Calculated properties

When wz-AlN:Ca,Zr with 16.7% Ca and 16.7% Zr as percentages of all cation sites ((0001) film, -3% biaxial strain, Al₃₂Ca₈Zr₈N₄₈ SQS cell, homogeneous polarization switching via the h-BN-like structure) is calculated with GGA-PBEsol (remark: not checked against measurements), the reaction energy of polarization switching, E_final − E_initial, without dopant rearrangement is -13.9 meV per formula unit and the P_s = ΔP/2 along the c axis is 127.6 μC/cm2.

We ran HSE on a Ti_{Hf}-N_{O} pair in monoclinic hafnium(IV) oxide in P2₁/c (charge 0, spin 1/2, on the O site with 3 Hf at a mean 2.08 Å, about C1 symmetry, nucleus: Hf with 6 O at 2.02 to 2.27 Å and 1 N at 2.22 Å, 2.22 Å from the atom with the most spin) (remark: hardly checked against measurements for such a metal; this charge is never the stable one; the isotropic part lacks core polarization) and found that its ¹⁷⁷Hf isotropic hyperfine parameter a_iso is -16.2 MHz and its ¹⁷⁷Hf anisotropic hyperfine parameter b (A∥ = a + 2b) is -0.55 MHz.